First-principles data

r²SCAN run on chromium orthovanadate in C2/m, No. 12 finished: average distance from the Cr site to its 6 nearest neighbors = 1.942 Å
GGA-PBEsol run on Cr3 Ge5 Se2 Te6 in Cm, No. 8 finished: average distance from the Cr site to its 6 nearest neighbors = 2.787 Å